According to r2SCAN+U, Ca3MgFe2(CO3)6 (P-1) has a Ca-projected ⟨ωph⟩ of 209 1/cm, a Mg-projected ⟨ωph⟩ of 315 1/cm, a Fe-projected ⟨ωph⟩ of 198 1/cm, a C-projected ⟨ωph⟩ of 1014 1/cm and an O-projected ⟨ωph⟩ of 515 1/cm.
According to DFT (r2SCAN), cubic calcium scandium oxide (No. 227) has a Ca-projected ⟨ωph⟩ of 245 1/cm, a Sc-projected ⟨ωph⟩ of 280 1/cm and an O-projected ⟨ωph⟩ of 414 1/cm.
At the DFT (r2SCAN) level, rhombohedral SmZnPO (No. 166) shows a Sm-projected ⟨ωph⟩ of 134 1/cm, a Zn-projected ⟨ωph⟩ of 143 1/cm, a P-projected ⟨ωph⟩ of 281 1/cm and an O-projected ⟨ωph⟩ of 386 1/cm.
At the DFT (r2SCAN) level, Sc2OSe2 (C2/m) shows a Sc-projected ⟨ωph⟩ of 226 1/cm, an O-projected ⟨ωph⟩ of 408 1/cm and a Se-projected ⟨ωph⟩ of 142 1/cm.
At the DFT (r2SCAN) level, orthorhombic Sr4GaRuO8 (No. 65) shows a Sr-projected ⟨ωph⟩ of 139 1/cm, a Ga-projected ⟨ωph⟩ of 234 1/cm, a Ru-projected ⟨ωph⟩ of 278 1/cm and an O-projected ⟨ωph⟩ of 383 1/cm.
At the DFT (r2SCAN) level, tetragonal lithium nitride hydride (No. 88) shows a Li-projected ⟨ωph⟩ of 402 1/cm, a N-projected ⟨ωph⟩ of 409 1/cm and a H-projected ⟨ωph⟩ of 812 1/cm.
According to r2SCAN+U, monoclinic MnZr2TaO8 (No. 12) has a Mn-projected ⟨ωph⟩ of 253 1/cm, a Zr-projected ⟨ωph⟩ of 212 1/cm, a Ta-projected ⟨ωph⟩ of 165 1/cm and an O-projected ⟨ωph⟩ of 429 1/cm.
According to r2SCAN+rVV10, GdPdBi (F-43m) has a phonon band center of 106 1/cm, a Debye temperature θD from the average phonon frequency of 203 K, a largest gap in the phonon spectrum of 0 1/cm, a ZPE of 19.6 meV atom⁻¹ and a specific isochoric heat capacity cv at T = 298 K of 0.155 J/g·K.
According to r2SCAN+rVV10, BiIn2Te4 (P4/nnc) has a Bi-projected ⟨ωph⟩ of 68 1/cm, an In-projected ⟨ωph⟩ of 114 1/cm and a Te-projected ⟨ωph⟩ of 96 1/cm.
At the DFT (r2SCAN) level, hexagonal Hf6CoBi2 (No. 189) shows a Hf-projected ⟨ωph⟩ of 109 1/cm, a Co-projected ⟨ωph⟩ of 165 1/cm and a Bi-projected ⟨ωph⟩ of 111 1/cm.
At the r2SCAN+rVV10 level, rhombohedral lead titanium oxide (No. 148) shows a Pb-projected ⟨ωph⟩ of 92 1/cm, a Ti-projected ⟨ωph⟩ of 291 1/cm and an O-projected ⟨ωph⟩ of 414 1/cm.
At the DFT (r2SCAN) level, rhombohedral Gd6BiO12 (No. 148) shows a Gd-projected ⟨ωph⟩ of 131 1/cm, a Bi-projected ⟨ωph⟩ of 161 1/cm and an O-projected ⟨ωph⟩ of 373 1/cm.
According to DFT (r2SCAN), Ba3ScIrO6 (R-3c) has a Ba-projected ⟨ωph⟩ of 111 1/cm, a Sc-projected ⟨ωph⟩ of 290 1/cm, an Ir-projected ⟨ωph⟩ of 176 1/cm and an O-projected ⟨ωph⟩ of 385 1/cm.
At the DFT (r2SCAN) level, orthorhombic SrNi2P4 (No. 70) shows a Sr-projected ⟨ωph⟩ of 108 1/cm, a Ni-projected ⟨ωph⟩ of 192 1/cm and a P-projected ⟨ωph⟩ of 302 1/cm.
At the r2SCAN+rVV10 level, tetragonal BaMnSbF (No. 129) shows a Ba-projected ⟨ωph⟩ of 97 1/cm, a Mn-projected ⟨ωph⟩ of 157 1/cm, a Sb-projected ⟨ωph⟩ of 113 1/cm and a F-projected ⟨ωph⟩ of 221 1/cm.
At the DFT (r2SCAN) level, cadmium germanium diphosphide chalcopyrite shows a Cd-projected ⟨ωph⟩ of 100 1/cm, a Ge-projected ⟨ωph⟩ of 192 1/cm and a P-projected ⟨ωph⟩ of 297 1/cm.
At the DFT (r2SCAN) level, monoclinic Zn2AlAsO6 (No. 15) shows a Zn-projected ⟨ωph⟩ of 194 1/cm, an Al-projected ⟨ωph⟩ of 419 1/cm, an As-projected ⟨ωph⟩ of 315 1/cm and an O-projected ⟨ωph⟩ of 505 1/cm.
At the r2SCAN+rVV10 level, trigonal SnP2O6F2 (No. 147) shows a Sn-projected ⟨ωph⟩ of 212 1/cm, a P-projected ⟨ωph⟩ of 663 1/cm, an O-projected ⟨ωph⟩ of 533 1/cm and a F-projected ⟨ωph⟩ of 380 1/cm.
At the DFT (r2SCAN) level, trigonal AgPtIrO6 (No. 163) shows a phonon band center of 359 1/cm, a Debye temperature θD from the average phonon frequency of 688 K, a largest gap in the phonon spectrum of 117 1/cm, a ZPE of 66.7 meV atom⁻¹ and a specific isochoric heat capacity cv at T = 298 K of 0.288 J/g·K.
According to DFT (r2SCAN), monoclinic Mg3MoN4 (No. 12) has a Mg-projected ⟨ωph⟩ of 316 1/cm, a Mo-projected ⟨ωph⟩ of 283 1/cm and a N-projected ⟨ωph⟩ of 531 1/cm.
According to r2SCAN+rVV10, vacancy-ordered double perovskite cesium hexachlorotellurate(IV) has a Cs-projected ⟨ωph⟩ of 53 1/cm, a Te-projected ⟨ωph⟩ of 142 1/cm and a Cl-projected ⟨ωph⟩ of 141 1/cm.
According to DFT (r2SCAN), monoclinic Na2Cu(NO3)4 (No. 14) has a Na-projected ⟨ωph⟩ of 160 1/cm, a Cu-projected ⟨ωph⟩ of 201 1/cm, a N-projected ⟨ωph⟩ of 938 1/cm and an O-projected ⟨ωph⟩ of 480 1/cm.
According to DFT (r2SCAN), delafossite YbAgO2 has an Ag-projected ⟨ωph⟩ of 102 1/cm, an Yb-projected ⟨ωph⟩ of 133 1/cm and an O-projected ⟨ωph⟩ of 422 1/cm.
According to DFT (r2SCAN), trigonal SrBiSbO6 (No. 163) has a Sr-projected ⟨ωph⟩ of 124 1/cm, a Bi-projected ⟨ωph⟩ of 158 1/cm, a Sb-projected ⟨ωph⟩ of 230 1/cm and an O-projected ⟨ωph⟩ of 432 1/cm.
According to DFT (r2SCAN), tetragonal silver lanthanum double molybdate (No. 82) has an Ag-projected ⟨ωph⟩ of 76 1/cm, a La-projected ⟨ωph⟩ of 126 1/cm, a Mo-projected ⟨ωph⟩ of 282 1/cm and an O-projected ⟨ωph⟩ of 422 1/cm.
At the DFT (r2SCAN) level, PbFCl-type strontium fluoride chloride shows a Sr-projected ⟨ωph⟩ of 131 1/cm, a Cl-projected ⟨ωph⟩ of 153 1/cm and a F-projected ⟨ωph⟩ of 259 1/cm.
At the DFT (r2SCAN) level, hexagonal BaHfSi3O9 (No. 188) shows a Ba-projected ⟨ωph⟩ of 83 1/cm, a Hf-projected ⟨ωph⟩ of 163 1/cm, a Si-projected ⟨ωph⟩ of 598 1/cm and an O-projected ⟨ωph⟩ of 505 1/cm.
At the DFT (r2SCAN) level, orthorhombic SrPtIn2 (No. 63) shows a Sr-projected ⟨ωph⟩ of 108 1/cm, a Pt-projected ⟨ωph⟩ of 86 1/cm and an In-projected ⟨ωph⟩ of 106 1/cm.
According to DFT (r2SCAN), DyVO4 (I41/a) has a Dy-projected ⟨ωph⟩ of 130 1/cm, a V-projected ⟨ωph⟩ of 408 1/cm and an O-projected ⟨ωph⟩ of 445 1/cm.
According to DFT (r2SCAN), monoclinic SrAuScS3 (No. 11) has a Sr-projected ⟨ωph⟩ of 108 1/cm, an Au-projected ⟨ωph⟩ of 101 1/cm, a Sc-projected ⟨ωph⟩ of 198 1/cm and a S-projected ⟨ωph⟩ of 227 1/cm.
According to r2SCAN+rVV10, monoclinic SiAs (C2/m) has a Si-projected ⟨ωph⟩ of 342 1/cm and an As-projected ⟨ωph⟩ of 168 1/cm.
At the DFT (r2SCAN) level, monoclinic ordered BeGeAs0.5P1.5 (No. 5) shows a Be-projected ⟨ωph⟩ of 505 1/cm, a Ge-projected ⟨ωph⟩ of 204 1/cm, an As-projected ⟨ωph⟩ of 191 1/cm and a P-projected ⟨ωph⟩ of 315 1/cm.